With DFT-PBE, we obtain for NaBH4 [P-43m] a total magnetic moment per atom of 0.0 μB per atom.

With DFT-PBEsol, we obtain for VNb₄S₈ [P6₃/mmc] (remark: the magnetic order is undecided) a total magnetic moment per atom of 0.1 μB per atom.

With DFT-PBEsol, we obtain for Sn₁₃Nb [P4/m] a total magnetic moment per atom of 0.0 μB per atom.

Calculations on Ce2RhIn8 [P4/mmm] with DFT-PBE yield a total magnetic moment per atom of 0.2 μB per atom.

With DFT-r2SCAN, we obtain for TaTiP [P6̄2m] a total magnetic moment per atom of 0.0 μB per atom.

With DFT-PBE, we obtain for Ni₃ScB₂ [P6/mmm] a total magnetic moment per atom of 0.0 μB per atom.

With r2SCAN+rVV10, we obtain for ZrHf₂Te₂S₄ [P3̄m1] a total magnetic moment per atom of 0.0 μB per atom.

With r2SCAN+rVV10, we obtain for Pb₂SeF₂ [P3̄m1] a total magnetic moment per atom of 0.0 μB per atom.

With DFT-PBE, we obtain for UB₄ (uranium tetraboride) [P4/mbm] a total magnetic moment per atom of 0.0 μB per atom.

With DFT-r2SCAN, we obtain for Zn₄Ca₃Si₂ [Imm2] a total magnetic moment per atom of 0.0 μB per atom.

With DFT-r2SCAN, we obtain for VNb₂O₄ [P3̄m1] a total magnetic moment per atom of 0.0 μB per atom.

With DFT-PBE, we obtain for Be₂TiSi₂ [I4/mmm] a total magnetic moment per atom of 0.0 μB per atom.

With DFT-r2SCAN, we obtain for CrNaF₃ [C2/c] a total magnetic moment per atom of 0.0 μB per atom.

Calculations on Li2CrN2 [P-4m2] with DFT-r2SCAN yield a total magnetic moment per atom of 0.4 μB per atom.

With DFT-PBE, we obtain for TlPd₆Ta [P6̄m2] a total magnetic moment per atom of 0.0 μB per atom.

Calculations on MnNi₂Cl₆ [Pnnm] with r2SCAN+U+rVV10 yield a total magnetic moment per atom of 0.0 μB per atom.

Calculations on VNa₂Br₄ [Cmmm] with r2SCAN+U (remark: the magnetic order is undecided) yield a total magnetic moment per atom of 0.4 μB per atom.

With r2SCAN+rVV10, we obtain for OsK₂I₆ [P4/mnc] a total magnetic moment per atom of 0.0 μB per atom.

Calculations on VRuAg₂O₆ [R3̄] with r2SCAN+U yield a total magnetic moment per atom of 0.0 μB per atom.

Calculations on ReMoCl₇ [Cmc2₁] with r2SCAN+U+rVV10 yield a total magnetic moment per atom of 0.0 μB per atom.

Calculations on NeCs₂SiF₆ [Fm3̄m] with r2SCAN0 yield a total magnetic moment per atom of 0.0 μB per atom.

With DFT-r2SCAN, we obtain for BeWB₄ [P6/mmm] a total magnetic moment per atom of 0.0 μB per atom.

With DFT-PBE, we obtain for Fe₂La₂Na₂Cl₃ [P3̄m1] a total magnetic moment per atom of 0.2 μB per atom.

Calculations on Sn₄Mg₇Li [P4̄3m] with DFT-PBE yield a total magnetic moment per atom of 0.0 μB per atom.